Compound & Symmetry & Method & Result \\
\hline
Ta3FePd & Cmme & PBEsol & volume 15.7 Å³ per atom \\
Ni5In3 & Cmmm & N12 & density of states within about 0.2 eV of the Fermi level 0.573 states/eV per atom \\